Simulation summary

[r²SCAN] Mo (Im-3m), Ni on Mo's site (remark: the same calculation in PBEsol missed its lab check): relaxation volume = -4.3 Å^3, biaxial strain coefficient of the formation energy, (110) plane, tensile strain positive = 81 meV/%, dE_f/dε (uniaxial stress ∥ [100], tensile ε > 0) = 37 meV/%
[GGA-PBEsol] LaNiIn4 (Cmcm), r2SCAN structure, axes a < c < b: mean Fermi velocity vF = 6.22 ×10⁵ m/s
[r2SCAN+rVV10//rev-vdW-DF2] Langmuir–Hinshelwood reaction O* + H2O* → 2 OH* on Ni(111) (remark: the same calculation in rev-vdW-DF2 missed its lab check; a lower minimum lies just before the saddle): Ea relative to separately adsorbed reactants = 0.13 eV
[r2SCAN ΔSCF on r2SCAN+rVV10 geometries] hydroxylated m-HfO2(-111) with terminal and bridging OH coverages of 2.3 and 2.3 nm⁻², surface Hf atom (bonded to 6 O, and to Cl of the adsorbate; 1.7 Å below the adsorbate-free surface's top heavy atom) beside the adsorbed product of the step O-H* + O-HfCl3* → (O)2HfCl2* + HCl (earlier: HfCl4 binds at O-H and loses Cl as HCl), θ = 0.76 nm⁻² (remark: its lab check passed, but had no case like this; the product may have lower forms; less sure for a transition metal in a compound): Hf 4f7/2 chemical shift referenced to the substrate's own Hf 4f7/2 line = 0.35 eV, Hf 4f7/2 core-level shift excluding final-state screening, relative to the same line of the substrate = 0.30 eV, final-state term of ΔEB(Hf 4f7/2) relative to the substrate peak = 0.05 eV
[HSE06-D3(BJ)//r2SCAN+rVV10] amorphous InGaZnO4 with 6.9 OH per nm², tricarbonyl(trimethylenemethane)ruthenium adsorbed, 1.16 nm² cell (remark: not checked against measurements; one patch of a glass that a learned potential made; the slab has a lower form): adsorption energy for molecular (undissociated) adsorption, negative if favorable = -0.89 eV
[GGA-PBEsol] theta-TaN, Zr incorporated on the Ta sublattice (ZrTa) (remark: not checked against measurements): relaxation volume = 2.8 Å^3, biaxial strain coefficient of the formation energy, (001) plane, tensile strain positive = -113 meV/%, dE_f/dε (uniaxial stress ∥ [100], tensile ε > 0) = -40 meV/%
[transition-state theory on RPBE with r2SCAN+rVV10's prefactor] a single Al adatom on Al(100) (remark: the same calculation in r2SCAN+rVV10 missed its lab check on barriers; the prefactor is assumed, and may be tenfold off; only a scale, as the barrier is under 3 kT): exchange frequency per pathway with a surface atom at 250 °C = 7e+11 s⁻¹, exchange frequency per pathway with a surface atom at 400 °C = 1.2e+12 s⁻¹
[rev-vdW-DF2] reaction Cu(dmap)2* → Cu(CH3N(CH3)CH2C(CH3)O)(dmap)* + H* on Al-terminated θ-CuAl2(001) precovered with 1.1 dmap per nm², 1.83 nm² cell, dmap: 1-dimethylamino-2-propoxide (remark: this method missed its lab check on clean surfaces' barriers; the surface itself rearranges): activation energy (Ea) relative to the adsorbed reactant state = 1.53 eV, ETS relative to the gas-phase reactant = -2.75 eV
[r²SCAN] wurtzite AlN with 16.7% Gd on the cation sublattice, (0001) film, biaxial strain ε = +2%, one quasi-random cation arrangement in an Al40Gd8N48 cell (remark: not checked against measurements): ε⊥(0) relative to c at fixed strain = 9.78, static relative permittivity εr along c at constant strain = 11.99
[RPBE//rev-vdW-DF2] SiCl adsorbate layer on Si-terminated PtSi(011), indexed with b < a < c, supercell area of 1.58 nm² (remark: not checked against measurements; the surface itself rearranges; at best metastable in rev-vdW-DF2): mean formation energy per adsorbate at 10.1 per nm², referenced to SiH4(g), HCl(g) and H2(g) = -0.28 eV
[optB88-vdW//r2SCAN+rVV10] bare W(110), 1,2,4-triazole adsorbed, 1.13 nm² cell (remark: not checked against measurements): adsorption energy for molecular (undissociated) adsorption, negative if favorable = -2.04 eV
[r2SCAN+rVV10] methylated amorphous SiO2 with 2.8 Si-CH3/nm² and 1.4 OH/nm² (model of SiOCH), reaction O-H* + Hf(MeCp)2Me(OMe) → O-Hf(MeCp)2(OMe)* + CH4 (Hf(MeCp)2Me(OMe) = methoxo(methyl)bis(methylcyclopentadienyl)hafnium), surface cell area 1.45 nm² (remark: one patch of a glass that a learned potential made; the slab may have a lower form): bond distance of the new Hf-O bond in the final state = 1.99 angstrom